{"compound": "AlH2I adsorbed on the Mo (110) facet", "method": "detailed balance with unit sticking on r2SCAN+rVV10//rev-vdW-DF2", "remark": "the same calculation in rev-vdW-DF2 missed its lab check on binding energies; a bond is so stretched that an adsorbate may be little more than its pieces", "log10 of the desorption rate constant in s⁻¹ (200 °C)": -26.4, "log10 of the desorption rate constant in s⁻¹ (300 °C)": -18.9, "log10 of the desorption rate constant in s⁻¹ (400 °C)": -13.7}
{"compound": "otherwise H-terminated Si(001)-2×1", "system": "band of the wag of SiH2 bonded to two Si (mixed with the bend of SiH bonded to Cl and two Si; one mode per cell) at the reacting site before the step Cl* + H* → HCl(g) (with both atoms from the first of two neighbouring top atoms that aren't dimerised (SiH-Cl and SiH-H); each site atom also has an outer H), cell area 2.4 nm²", "method": "rev-vdW-DF2", "harmonic wavenumber [cm-1]": 629}
{"compound": "N_O in a-InGaZnO4 (cooling rate 270 K/ps)", "system": "O site originally coordinated by three Zn at 1.89, 1.95 and 2.10 Å and one In at 2.17 Å", "method": "HSE06 (relaxed in HSE06)", "remark": "a learned potential made the glass; not checked against measurements, and a related check on crystals missed; one site in one model", "effective correlation energy U [eV]": -0.46}
{"compound": "Al-Y compound Al2Y", "space_group": "Fd-3m, #227", "system": "Al randomly substituted for Y, c = 5.9/100 per lattice site, or 18% relative to Y sites only, static ions, directional average", "method": "LDA + Kubo-Greenwood on PBEsol geometries", "remark": "not checked against measurements", "residual resistivity [μΩ cm]": 93.2, "residual resistivity per defect concentration [μΩ cm per % of sites]": 16}